Calculated properties

We ran DFT-PBE on MgZnO2 (R-3m, rhombohedral) ((0001) plane strained biaxially by +1%) (remark: doubtful) and found that its directionally averaged hole effective mass (harmonic mean) is 1.127 m_e.
We ran PET-OMAD-S (machine-learned potential) on NiTa2 (Fm-3m, cubic) (uniaxial [001] strain of +1.6%, laterally clamped) and found that its strain energy is 2.589 meV atom⁻¹ and its uniaxial tensile stress (negative in compression) is 3.030 GPa.
When Hg4ZnTe5 (I-4m2, tetragonal) is calculated with AM05, the mean atomic volume is 34.6 Å3/atom.
When HfZrO4 (I-4m2, tetragonal) is calculated with MACE-MPA-0 (machine-learned potential), the mean atomic volume is 14.6 Å3/atom.
We ran DFT (r2SCAN) on rhombohedral perovskite BiAlO3 ((0001) plane strained biaxially by -2%) and found that its mean atomic volume is 10.7 Å3/atom.
When BaCdAs2O7 (P-1) is calculated with DFT-PBEsol, the mean atomic volume is 14.6 Å3/atom.
When cubic perovskite LaAlO3 (uniaxial [111] strain of -4.5%, laterally clamped) is calculated with DFT (LDA), the strain energy is 33.52 meV atom⁻¹ and the uniaxial tensile stress (negative in compression) is -23.41 GPa.
When CuInSn2O6 (Pmm2, orthorhombic) (uniaxial strain ε = +2.4% along [001]) is calculated with DFT (LDA), the electronic density of states near the Fermi level (within about 0.2 eV) is 0.277 states/eV per atom, the spin polarisation of the electronic states near the Fermi level is -64.32 %, the largest atomic spin magnetic moment is 0.188 μ_B, the strain energy is 2.252 meV atom⁻¹ and the uniaxial tensile stress (negative in compression) is 2.211 GPa.